Calculated properties

compound & symmetry & system & method & remark & net spin moment of the cell [μB] & largest spin moment on one atom [μB] \\
\hline
stannite Cu$_2$HgGeS$_4$ & - & point defect Pd$_{\mathrm{Hg}}$, substituted fraction x = 1/4 & HSE06 & doubtful & 2 & 0.776 \\
FeGa$_3$ (iron trigallide) & P4$_2$/mnm, #136 & point defect Pb$_{\mathrm{Ga}}$ (2-fold site), 8.33% Pb doping & r²SCAN+rVV10 & - & 1 & 0.772 \\